Computed values

DFT (PBEsol) predicts that 2D NbOI2 (monolayer, NbOI2 prototype) (at +2% strain along the metal-oxygen chain axis with the other axis held, relaxed from a polar start) (remark: not checked against measurements) has a 2D stress along the metal-oxygen chain axis (positive if tensile) of 1.57 N/m and a 2D stress along the halogen-bridged axis (positive if tensile) of 0.11 N/m.